1. AlN(0001) with a mixed 3:1 NH$_{2}$:NH$_{3}$ termination, one group on every top Al atom, reaction N-H* + Mo(C6H6)2 → N-Mo(C6H6)(C6H6·H)*, at a gas pressure of 10 Pa, in a 1.00 nm² simulation cell: transition-state theory on optB88-vdW//r²SCAN+rVV10 (remark: r2SCAN+rVV10 missed its lab check on sticking probabilities; a lower path may exist; an upper limit; the polar slab has an unscreened field; with estimated vibrations) log10 of the forward rate constant from the adsorbed state (s⁻¹) at 250 °C -20.3
2. H loss from cyclo[C(C)CHCHCHCH]* to the surface, giving cyclo[C(C)CCHCHCH]* + H*, on Ru(0001): rev-vdW-DF2 stretched C-H bond length in the TS geometry (bond breaking) 1.65 Å, imaginary frequency of the transition state (magnitude, rigid slab) 859 cm⁻¹, net atomic Bader charges summed over the adsorbate in the transition state -0.94 e, zero-point energy correction to the forward activation energy -0.17 eV